Computed values

| formula | space group | system | method | calculated Eg [eV] | measured |
|---|---|---|---|---|---|
| PdAu4Ag3 | - | thin (100)-oriented layer, approximately 10 Å in thickness, {110}-oriented with respect to the parent tetragonal axes | HSE06 | 0.00 | - |
| Ti2Ni | #139 | (1 0 0) face, 13.4-Å-thick slab | HSE06 | 0.00 | - |
| CsAu2P | #63 | (0 1 0) face, 7.2-Å-thick slab | HSE06 | 1.69 | - |
| InGaAlTe3 | #8 | - | r2SCANh | 1.95 | - |
| ScCrAs2 | #166 | (11-20) face, 7.5-Å-thick slab | PBEsol+DMFT | 0.00 | - |
| SrCu2SiS4 | #121 | - | N12 | 1.64 | SrCu2SiS4 (trigonal): band gap = 3.4 eV |
| TaAu5 | #12 | (1 1 0) face, 11.1-Å-thick slab | SCAN+rVV10 | 0.00 | - |
| MgHf4N5 | - | thin (001)-oriented layer, film thickness ~9 Å, {100}-oriented with respect to the parent cubic axes, Cd in place of the outermost Mg | rev-vdW-DF2 | 0.00 | - |